First-principles data

beta-Ga2Se3 in Cc, -1% biaxial strain in the (100) plane by PET-MAD-S 1.6 (machine-learned potential) => total energy per atom referenced to zero strain 1.365 meV/atom, average in-plane stress (σ_xx + σ_yy)/2 (tensile > 0) -0.891 GPa
ordered Hf0.5Zr0.5Se2 in C2/m, +2.25% [010]/[001] shear strain by PBE+D3(BJ) => total energy per atom referenced to zero strain 1.780 meV/atom, shearing stress (τ) 1.044 GPa
Ge5Sn in P2/m, +2.4% biaxial strain in the (001) plane by SevenNet-l3i5 (machine-learned potential) => total energy per atom referenced to zero strain 7.498 meV/atom, average in-plane stress (σ_xx + σ_yy)/2 (tensile > 0) 1.903 GPa
scandium indium gallium nitride Sc3InGa2N6 in Cm, under biaxial strain of -0.75% in the (001) plane by MACE-MPA-0 (machine-learned potential) => total energy per atom referenced to zero strain 1.182 meV/atom, average in-plane stress (σ_xx + σ_yy)/2 (tensile > 0) -2.316 GPa